Calculated properties

Pd3In (Pm-3m), Fe replacing Pd, 1 in 24 by BEEF-vdW (remark: doubtful: it includes the strain energy of another functional's geometry) -> energy of substitution 0.45 eV
LaRhIn2 (Cmcm), Ru replacing Rh, 1 in 8 by DFT-PBEsol -> mean density of states in a window of roughly ±0.4 eV centred on EF 0.468 states/eV per atom
Sc2SeS (R3m) by AM05 (remark: doubtful: the average over energy may be far from the value at the Fermi level itself, and can even change the other way) -> mean density of states in a window of roughly ±0.4 eV centred on EF 0.356 states/eV per atom
SrScCuTe3 (110) (Cmcm), 4.0 Å film by GAM -> IP 4.53 eV